Computed values

At the r2SCAN+U level, monoclinic Li3Ni5FeO9 (No. 12) (remark: the magnetic order is undecided) shows a net magnetic moment of 0.11 μB/atom.
At the r²SCAN level, rhombohedral lithium hexafluorobismuthate (No. 148) shows a net magnetic moment of 0.00 μB/atom.
According to r²SCAN, monoclinic CuGa2S3Br (No. 8) has a net magnetic moment of 0.00 μB/atom.
According to rev-vdW-DF2, HfTe4 (P4/nmm) has a net magnetic moment of 0.00 μB/atom.
According to r²SCAN, K5Na5Tl2O8 (Pmc21) has a net magnetic moment of 0.00 μB/atom.
According to r2SCANh, rhombohedral Mg2OsH6 (No. 148) has a net magnetic moment of 0.00 μB/atom.
According to rev-vdW-DF2, rutile-type zirconia has a net magnetic moment of 0.00 μB/atom.
According to r²SCAN, Sc2Al3C3N (P63/mmc) has a net magnetic moment of 0.00 μB/atom.
At the r2SCAN+rVV10 level, orthorhombic Li5Pb6 (No. 71) shows a net magnetic moment of 0.00 μB/atom.
According to r²SCAN, tetragonal K2ZrGeSe4 (No. 121) has a net magnetic moment of 0.00 μB/atom.
According to r²SCAN, trigonal La2AsH3 (No. 164) has a net magnetic moment of 0.00 μB/atom.
At the r²SCAN level, tetragonal LiTi2In3 (No. 123) shows a net magnetic moment of 0.00 μB/atom.
According to r²SCAN, rock-salt thorium monoarsenide has a net magnetic moment of 0.00 μB/atom.
According to r2SCAN+rVV10, monoclinic cesium metaarsenite (No. 4) has a net magnetic moment of 0.00 μB/atom.
At the r²SCAN level, hexagonal PaPtP (No. 194) shows a net magnetic moment of 0.00 μB/atom.
At the r²SCAN level, Cu6TaVSe8 (P-4m2) shows a net magnetic moment of 0.00 μB/atom.
At the r²SCAN level, half-Heusler YAuSn shows a net magnetic moment of 0.00 μB/atom.
According to r2SCAN+rVV10, KB2F7 (Pc) has a net magnetic moment of 0.00 μB/atom.
At the r²SCAN level, cubic BaRhH8 (No. 225) shows a net magnetic moment of 0.00 μB/atom.
According to r2SCAN+rVV10, hexagonal SrZn5 (No. 191) has a net magnetic moment of 0.00 μB/atom.
At the r²SCAN level, orthorhombic TlGaO2 (No. 46) shows a net magnetic moment of 0.00 μB/atom.
According to r2SCAN+rVV10, hexagonal RbSnBi (No. 186) has a net magnetic moment of 0.00 μB/atom.
According to GGA-PBEsol, hexagonal AuTl2As (No. 194) has a net magnetic moment of 0.00 μB/atom.
At the r²SCAN level, rhombohedral Na2Ni3S4 (No. 166) shows a net magnetic moment of 0.00 μB/atom.